DFT results

[optB88-vdW] trigonal Zr₂NbN₃ (101̄0) surface (P3̄m1, #164), 5.5 Å thick film (remark: doubtful: it includes the strain energy of another functional's geometry): specific surface energy = 2.67 J m-2
[DFT (r2SCAN)] ZrTi2N3 (Immm), (001) surface, 9.2 Å film: specific surface energy = 2.99 J m-2
[DFT-PBE] m-ZrO₂ (010) surface, 7.8 Å thick film (remark: doubtful: it includes the strain energy of another functional's geometry): specific surface energy = 2.27 J m-2 [experiment: ZrO2 (monoclinic, P21/c): mean surface energy = 3.4 J/m² (surface enthalpy, anhydrous surface, averaged over facets, calorimetry on nanoparticles)]
[DFT-PBEsol] TiRhCoAl (P4mm), (110) surface, 4.2 Å film: specific surface energy = 1.98 J m-2
[DFT-PBEsol] trigonal GeSiCSn (112̄0) surface (P3m1, #156), 3.7 Å thick film: specific surface energy = 0.85 J m-2
[DFT (LDA)] orthorhombic Hf₂NbN₃ (001) surface (Cmcm, #63), 4.5 Å thick film (remark: doubtful: it includes the strain energy of another functional's geometry): specific surface energy = 1.88 J m-2
[DFT-PBE] FeB-type YNi (001) surface (Pnma, #62), 5.4 Å thick film (remark: doubtful: it includes the strain energy of another functional's geometry): specific surface energy = 1.23 J m-2
[optB88-vdW] cubic ZrN (001) surface, 18.2 Å thick film (remark: doubtful: it includes the strain energy of another functional's geometry): specific surface energy = 1.63 J m-2
[DFT-PBE] orthorhombic NbVO₅ (100) surface (Pmn2₁, #31), 7.4 Å thick film: specific surface energy = 0.36 J m-2
[CHGNet 0.3.0 (machine-learned potential)] rhombohedral PdAu (112̄0) surface (R3̄m, #166), 4.3 Å thick film: specific surface energy = 0.86 J m-2
[DFT-PBEsol] MgZnSSe (P3m1), (11-20) surface, 4.0 Å film: specific surface energy = 0.36 J m-2
[DFT-PBE] CdZn4S3Te2 (R3m), (11-20) surface, 4.1 Å film: specific surface energy = 0.15 J m-2